First-principles data

Task: estimate the r2SCAN+rVV10 result for Na9K10Cl19 (C2/m).
Answer: net spin moment 0.00 μ_B/atom

Q: What does r2SCAN, for the best-conducting or the mean polarisation give for Cu2CaGe2 (I4/mmm)?
A: The lowest plasmon excitation energy (polarization-averaged or polarized along the best-conducting direction) is 15.01 eV.

Q: What does HSE give for SnPb2BrF5 (P4mm)?
A: The calculated Eg is 3.65 eV.

Q: What does r²SCAN give for PbInBr3 (Cmcm)?
A: The DOS effective mass of electrons mde is 0.64 m0, the minimum directional electron effective mass is 0.253 m0, the largest principal value of the conduction-band effective mass tensor is 1.798 m0, the energy separation to the next conduction band at the CBM is 0.43 eV, the DOS effective mass md* for holes is 2.562 m0 and the mh* along the lightest direction is 0.743 m0.

Q: What does r2SCAN+rVV10 give for Ga4Ni3Na6K2 (C2/m)?
A: The atomic volume is 29.8 Å³ per atom.

Q: What does r2SCAN+rVV10 give for AuSbO4 (Cmmm)?
A: The calculated Kane energy at the minimum direct band gap is 0.00 eV.

Task: estimate the HSE result for SnNaSb (P6_3mc).
Answer: calculated direct band gap 0.67 eV

Task: estimate the HSE result for GaTeI (P3m1).
Answer: calculated Eg 1.73 eV

Q: What does r²SCAN give for Rh2Ru2ScY (Imm2)?
A: The enthalpy of formation is -0.54 eV atom⁻¹.

Q: What does r²SCAN give for BaMg3SiN4 (I41/a)?
A: The enthalpy of formation is -1.13 eV atom⁻¹.

Q: What does HSE give for Tl3HgBr5 (P4/mmm)?
A: The calculated direct band gap is 2.80 eV.

Q: What does GGA-PBEsol give for Ga2ZnPt2Si (P-4m2)?
A: The atomic volume is 16.7 Å³ per atom.